DFT results

Zr5GaBi (space group P-6), no spin / DFT-r2SCAN / ρ_calc: 7.75 g/cm3 / atomisation energy per atom: 5.21 eV/atom / Fermi-level density of states: 0.641 per eV per atom
monoclinic Mo₄O₁₁ (space group Pc) / r2SCAN+U / ρ_calc: 4.09 g/cm3
monoclinic CaMg₁₂O₁₈V₅ (space group Cm) / r2SCAN+U / ρ_calc: 4.13 g/cm3 / decomposition energy (negative if stable): 31 meV/atom
monoclinic Ga₂Mo₄Ti (space group Pm) / DFT-r2SCAN / ρ_calc: 8.95 g/cm3 / decomposition energy (negative if stable): 5 meV/atom / atomisation energy per atom: 4.97 eV/atom / Fermi-level density of states: 0.39 per eV per atom
monoclinic BaTa₃Zn₅ (space group P2/c) / DFT-r2SCAN / ρ_calc: 9.53 g/cm3 / decomposition energy (negative if stable): 78 meV/atom / atomisation energy per atom: 3.79 eV/atom / Fermi-level density of states: 0.65 per eV per atom
NaMn3CrTe5 (space group Ama2) / DFT-r2SCAN / ρ_calc: 5.82 g/cm3 / atomisation energy per atom: 3.15 eV/atom
tetragonal FeMn₃Ta₂ (space group P4/mmm) / DFT-r2SCAN / ρ_calc: 11.59 g/cm3 / atomisation energy per atom: 5.01 eV/atom / Fermi-level density of states: 0.69 per eV per atom
monoclinic MoN₅Ti₃ (space group P2₁/m) / DFT-r2SCAN / ρ_calc: 5.78 g/cm3 / atomisation energy per atom: 6.20 eV/atom / Fermi-level density of states: 0.22 per eV per atom